Simulation summary

compound & space group & system & method & ΔE vs. the undeformed cell [meV per atom] & direction-averaged in-plane stress σip (positive for tension) [GPa] \\
\hline
Ti7C3N4 & I4mm & +3% biaxial strain in the (001) plane & PET-OMat-S (machine-learned potential) & 28.12 & 14.32 \\